Simulation summary

We ran r²SCAN+rVV10 on a loss peak (mostly the O-H stretch of weakly hydrogen-bonded OH bonded to Si; the higher in wavenumber of 2 such) in the infrared difference spectrum (after less before, reacting groups only, field normal to the surface, 20 cm-1 line width) of the step Mo(CO)6 → Mo(CO)5* + CO on α-cristobalite SiO2(101) with a single-silanol density of 4.9 nm⁻² (cell area 1.6 nm²) (remark: such values missed their lab check in r2SCAN+rVV10; the product may have lower forms) and found that its ω_harm is 3773 cm⁻¹.